{"compound": "clean (2×1)-reconstructed Ge₀.₈₇₅Sn₀.₁₂₅(001) under −1.9% epitaxial strain, matched to Ge", "system": "reaction Si2H6(g) → Si2H5* + H* (dissociative adsorption) at the two atoms of one dimer (bare Ge and bare Ge), lateral cell area of 2.56 nm²", "method": "rev-vdW-DF2//r²SCAN+rVV10", "remark": "not checked against measurements; one random arrangement of the alloy", "E_ads of the unreacted molecule (negative = bound) [eV]": -0.44, "reaction energy from separated reactants to product [eV]": -1.32}
{"compound": "Si(111) with a single hydrogen atom chemisorbed on each first-layer silicon atom", "system": "etch step (*Si)3Si(OH) + H2O(g) → (*Si)2Si(OH)2 + *SiH (H2O breaking the Si-Si back bond), 1.15 nm² slab model", "method": "HSE06-D3(BJ)//r²SCAN+rVV10 with a ωB97M-V cluster correction", "remark": "not checked against measurements", "adsorption energy ΔE_ads of the unreacted species (more negative = more strongly bound) [eV]": -0.40, "product energy relative to the separated reactants [eV]": -0.23}
{"compound": "Cl-covered Si(001)-2×1", "system": "reaction PH3(g) + Cl* → PH2* + HCl(g) (exchange with a surface group; the two bonds swap partners) at a surface Ge atom next to Si, 2.36 nm² cell", "method": "r²SCAN+rVV10", "remark": "not checked against measurements", "E_ads of the unreacted molecule (negative = bound) [eV]": -0.13, "E(separated products) − E(separated reactants) [eV]": 0.19, "E(adsorbed products) − E(separated reactants), before desorption [eV]": 0.43}
{"compound": "clean (2×2)-reconstructed GaN(0001̄) with gallium adatoms", "system": "reaction Ga(CH3)3(g) → Ga(CH3)2* + CH3* (dissociative adsorption; Ga(CH3)2 goes to the N rest atom and CH3 to the Ga adatom) at an adatom and the nearest rest atom (bare Ga and bare N), lateral cell area of 1.05 nm²", "method": "HSE06-D3(BJ)//r²SCAN+rVV10", "remark": "not checked against measurements", "E_ads of the unreacted molecule (negative = bound) [eV]": -2.54, "reaction energy from separated reactants to product [eV]": -3.80}
{"compound": "H-covered (0001̄) surface of the 4H polytype of SiC, with bilayer steps", "system": "reaction Cl(g) + H* → HCl(g) (abstraction by a radical) at a surface Si atom at a step's edge, lateral cell area of 2.62 nm²", "method": "RPBE//r²SCAN+rVV10", "remark": "not checked against measurements; a carrier lies partly on the slab's underside; the surface has already gained unpaired spins", "E_ads of the unreacted molecule (negative = bound) [eV]": -1.00}
{"compound": "β-Si₃N₄(0001) with a mixed termination of 6.0 NH and 6.0 F per nm²", "system": "etch step (*N)2(*NH)SiF + CHF3(g) → (*N)2SiF2···*NH(CHF2) (CHF3 adding across the Si-N back bond (to *NH)), 1.50 nm² slab model", "method": "HSE06-D3(BJ)//r²SCAN+rVV10 with a CCSD(T) cluster correction", "remark": "not checked against measurements", "adsorption energy ΔE_ads of the unreacted species (more negative = more strongly bound) [eV]": -0.23, "product energy relative to the separated reactants [eV]": 3.03}
{"compound": "hydroxylated wurtzite ZnO(0001) with 5.6×10¹⁴ cm⁻² bridging OH groups", "system": "reaction O-GaMe2* + H2O → O-GaMe(OH)* + CH4 (co-reactant's ligand exchange; following O-H* + GaMe3 → O-GaMe2* + CH4; the grafted Ga is bonded to one O and one OH of the surface), lateral cell area of 1.08 nm²", "method": "rev-vdW-DF2//r²SCAN+rVV10", "remark": "not checked against measurements; the polar slab has an unscreened field", "E_ads of the unreacted molecule (negative = bound) [eV]": -1.13, "E(separated products) − E(separated reactants) [eV]": -1.26, "E(separated products, best site found) − E(separated reactants) [eV]": -1.32, "E(adsorbed products) − E(separated reactants), before desorption [eV]": -1.45, "desorption energy E_des (gaseous product) [eV]": 0.18}
{"compound": "H-covered 4H-SiC(000-1) with bilayer steps", "system": "reaction CH3(g) + H* → CH4(g) (abstraction by a radical) at a surface Si atom at a step's edge, 2.62 nm² cell", "method": "ωB97M-V//r²SCAN+rVV10 with a CCSD(T) cluster correction", "remark": "not checked against measurements", "E_ads of the unreacted molecule (negative = bound) [eV]": -0.14, "E(separated products) − E(separated reactants) [eV]": -0.73, "E(adsorbed products) − E(separated reactants), before desorption [eV]": -0.90, "desorption energy E_des (gaseous product) [eV]": 0.17}
{"compound": "otherwise Cl-covered Ge(001)-2×1", "system": "reaction AsH3(g) → AsH2* + H* (dissociative adsorption) at the two atoms of one dimer (bare Ge and bare Ge), 2.56 nm² cell", "method": "HSE06-D3(BJ)//r²SCAN+rVV10 with a ωB97M-V cluster correction", "remark": "not checked against measurements", "E_ads of the unreacted molecule (negative = bound) [eV]": -1.35, "reaction energy from separated reactants to product [eV]": -2.04}
{"compound": "clean AlN (101̄0)", "system": "reaction Mg(C5H5)2(g) → MgC5H5* + C5H5* (dissociative adsorption; MgC5H5 goes to the N atom and C5H5 to the Al atom) at two bonded surface atoms (bare Al and bare N), lateral cell area of 1.23 nm²", "method": "HSE06-D3(BJ)//r²SCAN+rVV10", "remark": "not checked against measurements; crowded by its periodic images", "E_ads of the unreacted molecule (negative = bound) [eV]": -3.94}
{"compound": "m-ZrO₂(1̄11), clean surface", "system": "etch step NF3(g) → 2 F (each on 1 Zr) + F (on 2 Zr) + N (on 1 O), which forms NO, where the NO is held as a cation (NF3 breaking its N-F bond), A = 1.33 nm² per surface cell", "method": "RPBE//r²SCAN+rVV10", "remark": "not checked against measurements", "adsorption energy E_ads prior to reaction, with negative values for exothermic adsorption [eV]": 0.22, "reaction energy relative to the separated reactants [eV]": -4.50}
{"compound": "bare rutile TiO2(110)", "system": "reaction Hf(NMe2)4 → Hf(NMe2)3* + NMe2* (dissociative adsorption), lateral cell area of 1.15 nm²", "method": "rev-vdW-DF2//r²SCAN+rVV10", "remark": "not checked against measurements; charge probably enters the slab's conduction band, so it's sensitive to the k-mesh and method; sensitive to the slab's thickness", "E_ads of the unreacted molecule (negative = bound) [eV]": -2.09}